Calculated properties

| Compound | Space group | Case | Method | Remark | Result |
|---|---|---|---|---|---|
| Co replacing Si at the coincidence-lattice interface between Si-terminated CoSi₂(111) and N-terminated TaN(0001) in the WC structure | - | interface supercell with 7:12 surface cells, twist 10.9°, TaN strain components -2.2% and -2.2%, 1 antisite atom per 0.86 nm² | PBEsol | the same calculation in r2SCAN missed its lab check; an idealized interface, with no sites tried inside the TaN; a lower structure may exist; the clean interface may be only metastable; the conductor would break within itself first; the fracture surfaces are metastable | Rice–Wang strengthening energy per antisite atom on the CoSi₂ fracture surface (positive if strengthening, negative if embrittling) -0.71 eV |
| CaRu2P2 | I4/mmm | r2SCAN structure | PBEsol | - | mean Fermi velocity vF 6.32 ×10⁵ m/s |
| gas-phase dissociative ionization e⁻ + Ru(allyl)Br(CO) → Ru(allyl)(CO)⁺ + Br + 2 e⁻ | - | - | B2GP-PLYP-D3(BJ)//ωB97X-D3(BJ) | not checked against measurements | thermochemical onset at 0 K 10.61 eV |
| gaseous WBr3 | - | partial pressure 10 Pa in 100 Pa of N₂ | unimolecular rate theory on CCSD(T)//PBE0-D3(BJ) | the same calculation in ωB97M-V missed its lab check on main-group rates; a ground state's spin is unsure | log k upper limit (base 10, k in s⁻¹) for total one-step unimolecular decomposition at 100 °C -36.0; log k upper limit (base 10, k in s⁻¹) for total one-step unimolecular decomposition at 200 °C -25.7; log k upper limit (base 10, k in s⁻¹) for total one-step unimolecular decomposition at 300 °C -19.1; log k upper limit (base 10, k in s⁻¹) for total one-step unimolecular decomposition at 400 °C -14.6 |
| CH3CH2CH3 adsorbed on Hf/N-terminated HfN(100) | - | - | r²SCAN+rVV10//rev-vdW-DF2 | the same calculation in rev-vdW-DF2 missed its lab check on binding energies; the program warned about an electronic state | adsorption free energy in the harmonic approximation at 200 °C and 10 Pa 0.58 eV; adsorption free energy in the harmonic approximation at 300 °C and 10 Pa 0.80 eV; adsorption free energy in the harmonic approximation at 400 °C and 10 Pa 1.02 eV |
| monoclinic hafnium dioxide | No. 14 | N interstitial (Nᵢ), charge +1, atom: O with 1 N at 1.47 Å and 3 Hf at 2.13 to 2.36 Å, 1.5 Å from the defect | r²SCAN | - | ground-state q_Bader(O) -0.93 e; change in O Bader charge relative to the perfect crystal 0.36 e |
| Ge (Fd-3m) doped with 0.781 at.% substitutional Sb (3.4×10²⁰ cm⁻³) | - | neutral dopants in a periodic supercell, undoped r2SCAN lattice parameters, without SOC, CBM taken at L | HSE06 on r²SCAN geometries | not checked against measurements | Ec(Γ) − E_CBM in the undoped host -0.041 eV; change in Γ-valley energy upon doping, measured from the conduction band edge 0.009 eV; height of the valley at 0.81 of the Γ-to-X distance above the bottom of the conduction band in the pure host 0.322 eV; change with doping in the height above the conduction band edge of the valley lying 0.81 of the way from Γ to X -0.002 eV |
| Ir(111) surface with a 1/4 ML (2×2) oxygen overlayer in fcc hollow sites | - | N atom (bonded to 3 H, and to Ir of the surface) of intact adsorbed NH3, adsorbate coverage of 0.98 per nm² | RPBE ΔSCF on r²SCAN+rVV10 geometries | - | N 1s core-level binding energy (CLBE, Fermi-level reference, aligned to one measured peak) 400.26 eV |